Simulation summary

## pyrochlore Ca2Ru2O7
r2SCAN shifted to the HSE06 gap results
long-wavelength limit of the optical refractive index n_∞: 3.28
optical permittivity ε_opt: 10.8
refractive index at a wavelength of 589 nm: 3.64
absorption threshold for vertical transitions at α = 1 μm⁻¹: 0.91 eV
calculated absorption onset relative to the band gap: 0.07 eV
absorption threshold for vertical transitions at α = 10 μm⁻¹: 1.54 eV

## RbK3As2O5 [Cm]
HSE06 hybrid DFT results
calculated E_g (direct): 4.62 eV
calculated E_gap with SO coupling: 4.55 eV